First-principles data

the reaction Al(acac)(CH3)* → Al(acac)* + CH3* on Mo(110) (acac: acetylacetonate) was studied in RPBE//rev-vdW-DF2, where its transition-state energy relative to the adsorbed reactant equals 1.36 eV.
Within r2SCAN+rVV10//rev-vdW-DF2, the reaction SiH2I* → SiH2* + I* on Si-terminated TaSi2(10-12) (remark: the same calculation in rev-vdW-DF2 missed its lab check) is found to have a transition-state energy relative to the adsorbed reactant of 0.26 eV.
Within optB88-vdW//rev-vdW-DF2, the reaction SiI4* → SiI3* + I* on Co/Si-terminated CoSi(100) (remark: the same calculation in rev-vdW-DF2 missed its lab check; an adsorbate has partly split; further bonds break past the saddle) is found to have a transition-state energy relative to the adsorbed reactant of 0.04 eV.
Within RPBE//rev-vdW-DF2, AlH3Cl* → AlH2Cl* + H* on Al/Ni-terminated NiAl(110) is found to have a transition-state energy relative to the adsorbed reactant of 0.05 eV.
the CHNH2* fragmentation step giving NH2* + CH* on an Ru(0001) slab was studied in rev-vdW-DF2 (remark: this method missed its lab check), where its transition-state energy relative to the adsorbed reactant equals 0.88 eV.
Within optB88-vdW//rev-vdW-DF2, splitting of Rh(CH2CHCH2)(CO)2* into Rh(CO)2* + CH2CHCH2* on the mixed aluminum/rhodium-terminated RhAl(110) surface (remark: the same calculation in rev-vdW-DF2 missed its lab check) is found to have a transition-state energy relative to the adsorbed reactant of 0.51 eV and an apparent activation energy relative to the gas-phase reactant of -2.38 eV.
the reaction RhO(Me-amd)* → Rh(Me-amd)* + O* on Rh(111) (Me-amd: N,N'-dimethylacetamidinate) was studied in r2SCAN+rVV10//rev-vdW-DF2 (remark: the same calculation in rev-vdW-DF2 missed its lab check; the slab's lower magnetic state isn't used), where its transition-state energy relative to the adsorbed reactant equals 0.37 eV.
the reaction Ti(NH3)CpCl2* → Ti(HCl)(NH2)CpCl* on N/Ti-terminated TiN(100) was studied in r2SCAN+rVV10//rev-vdW-DF2 (remark: the same calculation in rev-vdW-DF2 missed its lab check; only an estimate, as no saddle converged), where its transition-state energy relative to the adsorbed reactant equals 2.79 eV.
Within rev-vdW-DF2, the reaction CHNH2* → CHNH* + H* on Si-terminated ZrSi2(021) (axes c < a < b) (remark: this method missed its lab check) is found to have a transition-state energy relative to the adsorbed reactant of 0.82 eV.
Within RPBE//rev-vdW-DF2, SiF4* → SiF3* + F* on Si/Ti-terminated Ti5Si3(0001) (remark: the program warned about an electronic state; the barrier may be too low, as DFT didn't follow the whole path) is found to have a transition-state energy relative to the adsorbed reactant of 0.08 eV and an apparent activation energy relative to the gas-phase reactant of -0.48 eV.
Within RPBE//rev-vdW-DF2, the reaction CH2NH2* → CH2NH* + H* on Al/Ir-terminated IrAl(110) is found to have a transition-state energy relative to the adsorbed reactant of 1.07 eV.
Within r2SCAN+rVV10//rev-vdW-DF2, CO2(a) → CO(a) + O(a) on the Ir(111) surface with a preadsorbed carbon density of 3.9 atoms/nm² (1.03 nm² cell) (remark: the same calculation in rev-vdW-DF2 missed its lab check on clean surfaces' barriers; the search may have missed a lower arrangement of the layer) is found to have a transition-state energy relative to the adsorbed reactant of 0.94 eV, an Ea of the reverse step, with the products adsorbed apart as the reference of 1.27 eV, an apparent activation energy relative to the gas-phase reactant of 0.64 eV and a transition-state destabilization relative to the clean surface, both energies referenced to the gas (positive = less stable) of 0.48 eV.